Calculated properties

[r²SCAN] EuAl₂Ge₂ (112̄0) (space group P3̄m1), 6.3 Å film: specific surface energy = 0.97 J m⁻²
[MACE-MPA-0 (machine-learned potential)] MgYPt₂Si₂ (112̄0) (space group P3̄m1), 4.2 Å film: specific surface energy = 1.29 J m⁻²
[optPBE-vdW] YNi4GaAl2 (space group R-3m), (11-20) surface, 6.0 Å film (remark: doubtful: it includes the strain energy of another functional's geometry): specific surface energy = 1.56 J m⁻²
[GGA-PBEsol] Ag3CuAl3 (space group I4mm), (110) surface, 10.5 Å film: specific surface energy = 1.04 J m⁻²
[GGA-PBEsol] CsPtF₆ (112̄0) (space group R3̄m), 4.0 Å film: specific surface energy = 0.08 J m⁻²
[optB88-vdW] CoPdP (100) (space group P4/nmm), 8.9 Å film (remark: doubtful: it includes the strain energy of another functional's geometry): specific surface energy = 1.86 J m⁻²
[r²SCAN] ordered Cd₀.₈Zn₀.₂S₀.₈Te₀.₂ (100) (space group Imm2), 8.3 Å film: specific surface energy = 0.38 J m⁻²
[r²SCAN] Mg₂YAu₂ (100) (space group I4/mmm), 6.1 Å film: specific surface energy = 1.03 J m⁻²